## (101)-oriented InAl4N5 surface (P21)
r2SCAN results
surface energy: 2.20 J/m²